We ran HSE06 on ScAlN2 (space group P-4m2, tetragonal) (at 6 GPa) and found that its theoretical minimum direct band gap is 4.212 eV.
When MgAgGaSe2S (space group P1) is calculated with PBEsol, the mean atomic volume is 23.8 A^3/atom.
We ran LDA on CrSn4 (space group Im-3m) (on the lattice of CrAl4) (remark: without LO-TO splitting) and found that its ω_max(Γ) is 433 cm^-1.
We ran r²SCAN on TaNb2Sb3 (space group Imm2, orthorhombic) and found that its longest center-to-vertex distance in the Sb coordination polyhedron is 2.813 Å.
We ran PBEsol on IrPTe (space group P2_13, cubic) and found that its formation energy from the elements is -0.56 eV per atom.
We ran r²SCAN on SrLa2HfO6 (space group R3, rhombohedral) and found that its harmonic mean of the directional hole effective masses is 2.096 m0, its VRH shear modulus G is 49.41 GPa, its isotropic Young's modulus in the Voigt–Reuss–Hill (VRH) scheme is 129.2 GPa, its C11 is 226.8 GPa and its C12 is 120.8 GPa.
We ran HISS on Cu2AlSi2 (space group P-3m1, trigonal) and found that its near-Fermi-level density of states (DOS, window half-width ≈ 0.2 eV) is 0.289 states/eV per atom.
When Ge4Si3C (space group Pm, monoclinic) (-3.6% biaxial strain in the (100) plane, other dimensions held) is calculated with r²SCAN, the near-Fermi-level density of states (DOS, window half-width ≈ 0.2 eV) is 0.122 states/eV per atom, the strain energy per atom is 37.38 meV per atom and the average in-plane stress (σ_xx + σ_yy)/2 (tensile > 0) is -9.525 GPa.